{"formula": "CaS4SnSr2", "sg": "Pmn21", "xc": "r2SCAN", "ΔEf [eV/atom]": -1.9}
{"formula": "AuC3N3Ni", "sg": "P21/m", "xc": "r2SCAN", "ΔEf [eV/atom]": 0.4}
{"formula": "LiAgCdO2", "sg": "C2/m", "xc": "r2SCAN+rVV10", "ΔEf [eV/atom]": -1.1}
{"formula": "Au6S3Se", "sg": "P1", "xc": "r2SCAN+D4", "ΔEf [eV/atom]": 0.0}
{"formula": "CsI3V", "sg": "P63/mmc", "xc": "r2SCAN+U", "ΔEf [eV/atom]": -1.2}
{"formula": "Ag3VO4", "sg": "C2/c", "xc": "r2SCAN", "ΔEf [eV/atom]": -1.3}
{"formula": "Cl2H4O3Se", "sg": "P1", "xc": "r2SCAN+D4", "ΔEf [eV/atom]": -0.8}
{"formula": "vacancy-ordered double perovskite Rb2PdBr6", "sg": "Fm-3m", "xc": "r2SCAN+rVV10", "ΔEf [eV/atom]": -1.1}